Q: What does r2SCAN+rVV10 give for a Ga atom (in CH2Ga; bonded to C, and to 3 O of the surface) of the adsorbed product of the step O-GaMe2* → O-Ga(CH2)* + CH4 (earlier: GaMe3 binds at O-H and loses Me as CH4) on hydroxylated (010) face of beta-Ga2O3 bearing 5.8 terminal and 5.8 bridging OH groups per square nanometer (coverage 0.73 per nm²) (remark: the product may have lower forms)?
A: The interatomic distance between bonded Ga and C atoms is 1.92 Å, the d_min(Ga_ads–O_surf) is 1.83 Å, the longest adsorbate–surface Ga–O bond is 1.98 Å and the height relative to the topmost heavy atom of the surface before adsorption is -0.4 Å.